Calculated properties

According to r2SCAN+rVV10, Cs2SiTeS2 [C2/m] has an E(VB) − E(VB−1) of 0.03 eV.
According to DFT-r2SCAN, PdPtGe2 [Pmn21, No. 31] has a real part ε1 of the complex permittivity for 633 nm light of 4.8 and an ε2 at 633 nm of 23.
According to DFT-r2SCAN, PrOs2Si2 [I4/mmm, No. 139] has a Bader partial charge averaged over Pr sites of 1.65 e, a Bader partial charge averaged over Os sites of -1.44 e and a Bader partial charge averaged over Si sites of 0.62 e.
At the DFT-r2SCAN level, ScVN2 [R-3m, No. 166] shows a shear modulus G of 180 GPa, an elastic modulus of 433 GPa, a Poisson's ratio (μ) of 0.20, a crystallographic density Dx of 5.14 g/cm3, a K of 239 GPa and a universal anisotropy index A^U of 0.02.
At the r2SCAN shifted to the HSE06 gap level, Ba5(BO3)3Br [C2221] shows a direct optical absorption onset E_onset at 1 μm⁻¹ of 6.19 eV, a computed blueshift of the absorption onset from the bandgap of 0.77 eV, a direct optical absorption onset E_onset at 10 μm⁻¹ of 6.90 eV, a linear absorption coefficient (direct transitions, 589 nm) of 0.00 per μm and an ideal solar conversion efficiency of a 0.5 micron thick PV cell without phonon-assisted absorption of 0.0 %.
According to DFT-r2SCAN, YSc4 [I4/mmm, No. 139] has a volume dependence of the magnetic moment, ∂ln m/∂ln V of 0.39 and a K of 49.8 GPa.
At the DFT-r2SCAN level, La4PtIn12 [Im-3m, No. 229] shows an electronic density of states at the Fermi level N(EF) of 0.24 per eV per atom.
According to DFT-r2SCAN, Mg3(BO3)2 [Pnnm] has an effective hole mass parallel to a of 2.2 m0, a hole eff. mass (c direction) of 8.9 m0 and a hole effective mass along [010] of 16 m0.
According to DFT-r2SCAN, K2CAsPO7 [P21/m, No. 11] has a Vzz(K) of 1.69 ×10²¹ V/m², a K quadrupolar asymmetry parameter ηQ of 0.66, a modulus of the potassium nuclear quadrupole coupling e²Qq/h of 2.47 MHz, a highest NQR transition frequency for K of 1.32 MHz, a Vzz(C) of -2.78 ×10²¹ V/m² and a C quadrupolar asymmetry parameter ηQ of 0.79.
According to r2SCAN+rVV10, CaLa2N [R3m] has an interband part of Im ε(ω) at a photon energy of 0.5 eV of 50, an interband part of Im ε(ω) at a photon energy of 0.75 eV of 40, an interband part of Im ε(ω) at a photon energy of 1 eV of 35, an interband part of Im ε(ω) at a photon energy of 1.25 eV of 22, an interband part of Im ε(ω) at a photon energy of 1.5 eV of 16 and an interband part of Im ε(ω) at a photon energy of 2 eV of 7.6.
At the DFT-r2SCAN level, Ti4GaSiC2 [P-6m2, No. 187] shows a free-carrier plasma frequency of 3.63 eV, a root-mean-square Fermi velocity of 4.51 ×10⁵ m/s, an electrical resistivity times electron MFP of 17.1 ×10⁻¹⁶ Ω m², a smallest principal plasma frequency of 2.99 eV, a maximum plasma frequency of 3.92 eV and a resistivity × MFP along the best axis of 14.7 ×10⁻¹⁶ Ω m².
At the DFT-r2SCAN level, Ta5Mn4Ni [P4/mmm] shows a magnitude of the spin contribution to the nickel magnetic moment in the presence of SOC of 0.55 μB.